Calculated properties

## Al2ZrMg (P4/mmm)
DFT (r2SCAN) results
net magnetization: 0.00 μB per atom

## K2Si4O9 (P-3)
r2SCAN+rVV10 results
net magnetization: 0.00 μB per atom

## NiAgF4 (Cmmm)
DFT (r2SCAN) results
net magnetization: 0.17 μB per atom

## InTcO7Te (P-3)
HSE06+D3 results
net magnetization: 0.00 μB per atom